Simulation summary

The (11$\bar{2}$0) surface of CoF$_{6}$Os (R$\bar{3}$) (5.2 Å slab) was studied in LDA+U, where its largest spin moment on one atom equals 2.799 μB.

A neutral V-on-Mo antisite (site 2 of 3) in VMo7 (R-3m) (32-atom cell) was studied in r2SCAN meta-GGA, where its mean outward shift of the defect site's first shell of neighbours equals -0.011 Å and its largest shift of a host atom equals 0.015 Å.

Within GGA-PBEsol, the (100) surface of Ta5Mo (C2/m) (14.7 Å film) is found to have a surface energy of 2.85 J/m2.

AgBaSbSe$_{3}$ (P2$_{1}$/m) was studied in HISS+SOC (remark: doubtful), where its hole mass (harmonic mean over directions) equals 0.899 m_e.

Within HSE06 hybrid DFT, a Pd substitutional on Rh (PdRh) in Ag$_{3}$Ca$_{4}$Rh (R$\bar{3}$m) (1/4 substitution) is found to have a density of states within about 0.4 eV of the Fermi level of 0.411 states/eV per atom.

Within r2SCAN meta-GGA, the (100) surface of Ag$_{2}$AuS$_{4}$V (I$\bar{4}$2m) (5.5 Å slab) is found to have a calculated band gap of 1.04 eV.

ordered LiCl$_{0.5}$Br$_{0.5}$ (I$\bar{4}$2d) was studied in DD-r2SCANH, where its calculated widest gap near the Fermi level equals 8.406 eV and its calculated gap between filled and empty levels equals 8.406 eV.

Within GGA-PBEsol, RhTi$_{3}$ (Cmcm) (remark: without LO-TO splitting) is found to have a highest zone-center phonon of 309 cm-1.

A neutral H interstitial in W3MoC2 (P2/m) (36-atom cell, from the pure elements) was studied in r2SCAN meta-GGA, where its formation energy equals 0.52 eV.

Within HSE06 hybrid DFT, Hf$_{4}$N$_{4}$NbTa$_{3}$ (I4mm) is found to have a formation energy of -1.18 eV/atom.

The (110) surface of Au$_{2}$Nb$_{3}$ (I4/mmm) (9.5 Å slab) was studied in HISS, where its calculated band gap equals 0.00 eV.

Pt$_{3}$Si$_{2}$Sr (P6$_{3}$/mmc) was studied in SCAN+rVV10 (remark: doubtful: it includes the strain energy of another functional's geometry), where its formation energy equals -0.99 eV/atom.

The (010) surface of Co$_{8}$Fe$_{2}$MnNi (Cmm2) (10.5 Å slab) was studied in HSE06 hybrid DFT, where its calculated band gap equals 0.00 eV.

A Rb substitutional on Cs (RbCs) in Cs$_{2}$HfLi$_{2}$Se$_{4}$ (C222) (1/8 substitution) was studied in GGA-PBEsol, where its calculated widest gap near the Fermi level equals 2.508 eV and its calculated gap between filled and empty levels equals 2.508 eV.

Ge substituting for Sn in NiAs-type PtSn (P63/mmc) (6.25% Ge) was studied in GGA-PBEsol, where its density of states within about 0.4 eV of the Fermi level equals 0.359 states/eV per atom.

Ce substituting for Sr (6-fold site) in Sr3V2O8 (R-3m) (1 in 6) was studied in vdW-DF2 (remark: doubtful: it includes the strain energy of another functional's geometry), where its substitution energy equals 0.33 eV.

Within r2SCAN meta-GGA, Hf2TaAg (Ama2) is found to have a calculated band gap of 0.00 eV.

Neutral O at an interstitial site (O$_{i}$) in Ca$_{2}$Pd$_{6}$Sn (P$\bar{3}$) (27-atom host supercell) was studied in TM, where its density of states within about 0.4 eV of the Fermi level equals 0.454 states/eV per atom.

A (110)-cut slab of AuCaInMg (thickness: approx. 12 Å, indexing: ordered cell) was studied in MS-B86bl, where its calculated band gap equals 0.00 eV.

Within r2SCAN meta-GGA, the (110) surface of RuTaV$_{2}$ (F$\bar{4}$3m) (6.5 Å slab) is found to have a calculated band gap of 0.00 eV.

A sheet of Sn2SSe (Pmc21) (1 layer) was studied in r2SCAN+rVV10, where its mean distance to the nearest neighbour equals 2.631 Å, its height between the outermost atoms equals 2.944 Å, its lattice constant a equals 4.064 Å and its lattice constant b equals 4.452 Å.

Co$_{3}$GaSc$_{2}$ (P6$_{3}$/mmc) was studied in GGA-PBEsol (remark: doubtful: it relaxed to a cell whose proportions differ from the given one's by over 8%), where its formation energy equals -0.48 eV/atom.

ordered Sn$_{0.5}$Si$_{0.3}$Ge$_{0.2}$ (Cm) was studied in AM05 (remark: doubtful: it includes the strain energy of another functional's geometry), where its formation energy equals 0.11 eV/atom.

An Al substitutional on Pb (AlPb) (site 1 of 2) in CaPb$_{2}$SrTe$_{4}$ (P2/m) (1/8 substitution) was studied in r2SCAN meta-GGA, where its net spin moment of the cell equals 1 μB and its largest spin moment on one atom equals 0.388 μB.